Task: estimate the r2SCAN result for YOsH6 in I-4m2 (remark: the magnetic order is undecided).
Answer: largest atomic moment 0.36 μB, magnetisation 0.14 T, size of the spin polarisation at Fermi level 100 % and lead of parallel spins over the best other order 2 meV per magnetic atom

Task: estimate the r2SCAN result for Rh2AgH2 in I4/mmm (remark: the magnetic order is undecided).
Answer: largest atomic moment 0.43 μB, magnetisation 0.24 T, size of the spin polarisation at Fermi level 42 % and lead of parallel spins over the best other order 0.4 meV per magnetic atom

Task: estimate the r²SCAN+D4 result for Hf2Nb(SH)S5 in Cm.
Answer: largest atomic moment 0.77 μB, magnetisation 0.00 T and lead of parallel spins over the best other order -12 meV per magnetic atom

Task: estimate the r²SCAN+rVV10 result for BaAs in Fm-3m (remark: the magnetic order is undecided).
Answer: largest atomic moment 0.61 μB, magnetisation 0.14 T, size of the spin polarisation at Fermi level 70 % and lead of parallel spins over the best other order 3 meV per magnetic atom

Task: estimate the r2SCAN result for CoPS in P2/m (remark: the magnetic order is undecided).
Answer: largest atomic moment 0.18 μB, magnetisation 0.02 T, size of the spin polarisation at Fermi level 30 % and lead of parallel spins over the best other order 1 meV per magnetic atom

Q: What does r²SCAN+rVV10 give for NaTi2S4 in P2/m (remark: the magnetic order is undecided)?
A: The largest atomic moment is 0.06 μB, the magnetisation is 0.01 T, the size of the spin polarisation at Fermi level is 0.0 % and the lead of parallel spins over the best other order is 0.0 meV per magnetic atom.

Task: estimate the r2SCAN result for SmCo2Ge2 in I4/mmm (remark: 4f moments left out).
Answer: largest atomic moment 1.04 μB, magnetisation 0.00 T, size of the spin polarisation at Fermi level 0.0 % and lead of parallel spins over the best other order -53 meV per magnetic atom

Task: estimate the r²SCAN+rVV10 result for Sr3SnN in Pm-3m (remark: the magnetic order is undecided).
Answer: largest atomic moment 0.21 μB, magnetisation 0.03 T, size of the spin polarisation at Fermi level 36 % and lead of parallel spins over the best other order 4 meV per magnetic atom

Q: What does r2SCAN give for LiMnSe2 in P3m1?
A: The largest atomic moment is 3.91 μB, the magnetisation is 0.49 T, the size of the spin polarisation at Fermi level is 100 % and the lead of parallel spins over the best other order is 28 meV per magnetic atom.

Task: estimate the r²SCAN+U result for ZnNi3O6 in R3.
Answer: largest atomic moment 1.59 μB, magnetisation 0.25 T and lead of parallel spins over the best other order 10 meV per magnetic atom

Q: What does r2SCAN give for Ti3HgO in Pm-3m?
A: The largest atomic moment is 0.63 μB and the size of the spin polarisation at Fermi level is 0.0 %.

Task: estimate the r2SCAN result for Ni6GeTe2 in I4mm (remark: the magnetic order is undecided).
Answer: largest atomic moment 0.15 μB, magnetisation 0.02 T, size of the spin polarisation at Fermi level 6 % and lead of parallel spins over the best other order 0.0 meV per magnetic atom

Q: What does r²SCAN+rVV10 give for Ti3AuO in Pm-3m?
A: The largest atomic moment is 0.40 μB, the magnetisation is 0.32 T, the size of the spin polarisation at Fermi level is 56 % and the lead of parallel spins over the best other order is 15 meV per magnetic atom.

Q: What does r2SCAN give for Ba2AgTeO6 in I4/m?
A: The largest atomic moment is 0.41 μB, the magnetisation is 0.00 T and the lead of parallel spins over the best other order is -10.3 meV per magnetic atom.

Q: What does r2SCAN give for Y3Pt in Pnma?
A: The largest atomic moment is 0.06 μB, the magnetisation is 0.06 T, the size of the spin polarisation at Fermi level is 15 % and the lead of parallel spins over the best other order is 8 meV per magnetic atom.

Task: estimate the r2SCAN result for Mn2FeH2 in I4/mmm.
Answer: largest atomic moment 2.85 μB, magnetisation 0.00 T, size of the spin polarisation at Fermi level 0.0 % and lead of parallel spins over the best other order -8 meV per magnetic atom